Calculated properties

| compound | space group | method | result |
|---|---|---|---|
| SrThV2O8 | I-4m2 | r²SCAN | 2p orbital population per O atom (occupied states) 4.8; occupied O 2p band center relative to the valence band maximum -1.74 eV |
| cerium oxytelluride | I4/mmm | r²SCAN | 5s orbital population per Te atom (occupied states) 1.7; occupied Te 5s band center relative to the valence band maximum -11.48 eV; 5p orbital population per Te atom (occupied states) 4.7; occupied Te 5p band center relative to the valence band maximum -2.98 eV |
| HRbTe | Amm2 | r2SCAN+rVV10 | 4p orbital population per Rb atom (occupied states) 6.0; occupied Rb 4p band center relative to the valence band maximum -11.28 eV; 1s orbital population per H atom (occupied states) 1.0; occupied H 1s band center relative to the valence band maximum -7.29 eV; 5s orbital population per Te atom (occupied states) 1.8; occupied Te 5s band center relative to the valence band maximum -10.13 eV |
| Cl₉Cs₃W₂ | P6₃/mmc | r2SCAN+U+rVV10 | 5p orbital population per Cs atom (occupied states) 6.0; occupied Cs 5p band center relative to the valence band maximum -6.99 eV; 5d orbital population per W atom (occupied states) 4.5; occupied W 5d band center relative to the valence band maximum -2.68 eV; 3p orbital population per Cl atom (occupied states) 5.5; occupied Cl 3p band center relative to the valence band maximum -2.71 eV |
| Ba2AgZnSn2 | P-6m2 | r²SCAN | 5s orbital population per Sn atom (occupied states) 1.7; EF-referenced center of mass of the occupied Sn 5s partial DOS -6.82 eV; 5p orbital population per Sn atom (occupied states) 4.0; EF-referenced center of mass of the occupied Sn 5p partial DOS -1.29 eV |
| Bi2CuUS6 | R3 | r2SCAN+rVV10 | 5f orbital population per U atom (occupied states) 2.8; occupied U 5f band center relative to the valence band maximum -0.82 eV; 3p orbital population per S atom (occupied states) 4.6; occupied S 3p band center relative to the valence band maximum -2.45 eV |
| Al₂AmCmO₆ | Imm2 | r²SCAN | 3p orbital population per Al atom (occupied states) 0.6; occupied Al 3p band center relative to the valence band maximum -5.90 eV; 6d orbital population per Am atom (occupied states) 1.1; occupied Am 6d band center relative to the valence band maximum -4.76 eV; 5f orbital population per Am atom (occupied states) 6.2; occupied Am 5f band center relative to the valence band maximum -0.96 eV |
| strontium stannate | Cmcm | r²SCAN | 5s orbital population per Sn atom (occupied states) 0.7; occupied Sn 5s band center relative to the valence band maximum -5.83 eV; 5p orbital population per Sn atom (occupied states) 0.9; occupied Sn 5p band center relative to the valence band maximum -3.12 eV; 2p orbital population per O atom (occupied states) 5.1; occupied O 2p band center relative to the valence band maximum -1.51 eV |
| La₂PdPt₃Sb₄ | P4̄m2 | r²SCAN | 5d orbital population per La atom (occupied states) 2.1; EF-referenced center of mass of the occupied La 5d partial DOS -2.66 eV; 4f orbital population per La atom (occupied states) 0.2; EF-referenced center of mass of the occupied La 4f partial DOS -1.79 eV; 4d orbital population per Pd atom (occupied states) 9.4; EF-referenced center of mass of the occupied Pd 4d partial DOS -3.27 eV |
| Au4In3Si | Pmm2 | r²SCAN | 3p orbital population per Si atom (occupied states) 2.7; EF-referenced center of mass of the occupied Si 3p partial DOS -3.71 eV |
| CoFe₄ | I4/mmm | r²SCAN | 3d orbital population per Fe atom (occupied states) 6.8; EF-referenced center of mass of the occupied Fe 3d partial DOS -2.52 eV; 3d orbital population per Co atom (occupied states) 7.8; EF-referenced center of mass of the occupied Co 3d partial DOS -2.58 eV |
| Ba3InBi3 | Pnma | r2SCAN+rVV10 | 5p orbital population per Ba atom (occupied states) 6.0; EF-referenced center of mass of the occupied Ba 5p partial DOS -13.92 eV; 5s orbital population per In atom (occupied states) 1.2; EF-referenced center of mass of the occupied In 5s partial DOS -5.63 eV; 5p orbital population per In atom (occupied states) 2.0; 6s orbital population per Bi atom (occupied states) 1.8 |
| Ba₄Mo₃O₁₂Y | Immm | r2SCAN+U | 5p orbital population per Ba atom (occupied states) 5.9; occupied Ba 5p band center relative to the valence band maximum -12.26 eV; 4d orbital population per Y atom (occupied states) 1.3; occupied Y 4d band center relative to the valence band maximum -4.00 eV; 4d orbital population per Mo atom (occupied states) 3.7; occupied Mo 4d band center relative to the valence band maximum -4.31 eV |
| Hf₃ScV₈ | Cm | r²SCAN | 3d orbital population per Sc atom (occupied states) 1.8; EF-referenced center of mass of the occupied Sc 3d partial DOS -1.22 eV; 5d orbital population per Hf atom (occupied states) 3.1; EF-referenced center of mass of the occupied Hf 5d partial DOS -1.42 eV; 3d orbital population per V atom (occupied states) 4.0; EF-referenced center of mass of the occupied V 3d partial DOS -1.25 eV |
| CoPd2Se4 | C2/m | r²SCAN | 3d orbital population per Co atom (occupied states) 7.8; EF-referenced center of mass of the occupied Co 3d partial DOS -1.78 eV; 4d orbital population per Pd atom (occupied states) 8.9; EF-referenced center of mass of the occupied Pd 4d partial DOS -3.54 eV; 4p orbital population per Se atom (occupied states) 4.4; EF-referenced center of mass of the occupied Se 4p partial DOS -3.95 eV |
| AuRbTe₃Th | Cmcm | r2SCAN+rVV10 | 4p orbital population per Rb atom (occupied states) 6.0; occupied Rb 4p band center relative to the valence band maximum -11.35 eV; 5d orbital population per Au atom (occupied states) 9.7; occupied Au 5d band center relative to the valence band maximum -3.97 eV; 6d orbital population per Th atom (occupied states) 2.5; 5f orbital population per Th atom (occupied states) 0.6 |
| AuSrTe₃Y | Pnma | r2SCAN+rVV10 | 4d orbital population per Y atom (occupied states) 1.9; 5d orbital population per Au atom (occupied states) 9.8; occupied Au 5d band center relative to the valence band maximum -4.24 eV; 5s orbital population per Te atom (occupied states) 1.8; occupied Te 5s band center relative to the valence band maximum -11.17 eV; 5p orbital population per Te atom (occupied states) 4.8 |
| BaMn₂O₅Y | P4/nmm | r2SCAN+U | 5p orbital population per Ba atom (occupied states) 5.9; EF-referenced center of mass of the occupied Ba 5p partial DOS -12.81 eV; 4d orbital population per Y atom (occupied states) 1.2; EF-referenced center of mass of the occupied Y 4d partial DOS -4.76 eV; 3d orbital population per Mn atom (occupied states) 5.1; EF-referenced center of mass of the occupied Mn 3d partial DOS -3.99 eV |
| C₁₁H₁₅Cl₂N₂O₃Re | P2₁ | r2SCAN+rVV10 | 2p orbital population per C atom (occupied states) 2.7; occupied C 2p band center relative to the valence band maximum -5.63 eV; 2p orbital population per O atom (occupied states) 4.6; occupied O 2p band center relative to the valence band maximum -4.83 eV; 3p orbital population per Cl atom (occupied states) 5.5; occupied Cl 3p band center relative to the valence band maximum -2.99 eV |
| BaNp₂Rb₂S₇ | I4/mmm | r2SCAN+rVV10 | 4p orbital population per Rb atom (occupied states) 6.0; occupied Rb 4p band center relative to the valence band maximum -10.46 eV; 5p orbital population per Ba atom (occupied states) 6.0; occupied Ba 5p band center relative to the valence band maximum -13.04 eV; 6d orbital population per Np atom (occupied states) 2.7; 5f orbital population per Np atom (occupied states) 3.9 |
| InNiPd₆ | P4/mmm | r²SCAN | 3d orbital population per Ni atom (occupied states) 8.6; EF-referenced center of mass of the occupied Ni 3d partial DOS -2.27 eV; 4d orbital population per Pd atom (occupied states) 9.3; EF-referenced center of mass of the occupied Pd 4d partial DOS -2.68 eV; 5s orbital population per In atom (occupied states) 1.1; EF-referenced center of mass of the occupied In 5s partial DOS -6.26 eV |
| Cu₃NbO₁₆P₄ | Pm | r²SCAN | 3d orbital population per Cu atom (occupied states) 9.1; EF-referenced center of mass of the occupied Cu 3d partial DOS -2.70 eV; 4d orbital population per Nb atom (occupied states) 2.5; EF-referenced center of mass of the occupied Nb 4d partial DOS -5.96 eV; 3p orbital population per P atom (occupied states) 1.0; EF-referenced center of mass of the occupied P 3p partial DOS -6.12 eV |
| Tl2CdF8 | C2/m | r²SCAN | 2p orbital population per F atom (occupied states) 5.6; occupied F 2p band center relative to the valence band maximum -1.71 eV |
| Ca₂CrNi₃P₄ | P4̄m2 | r²SCAN | 3d orbital population per Cr atom (occupied states) 5.1; EF-referenced center of mass of the occupied Cr 3d partial DOS -2.47 eV; 3d orbital population per Ni atom (occupied states) 8.9; EF-referenced center of mass of the occupied Ni 3d partial DOS -2.54 eV; 3p orbital population per P atom (occupied states) 4.0; EF-referenced center of mass of the occupied P 3p partial DOS -4.32 eV |